Computed values

Within RPBE, Co(0001) with Si on 1/4 of the lattice sites of the first layer (remark: the added element's arrangement is assumed) is found to have a d-band centre of top-layer Co relative to the Fermi level of -1.38 eV.

Mo(110) with Co in a quarter of its top layer was studied in GGA-PBEsol (remark: the added element's arrangement is assumed), where its d-band centre of top-layer Co relative to the Fermi level equals -1.23 eV and its d-band centre of top-layer Mo relative to the Fermi level equals -0.23 eV.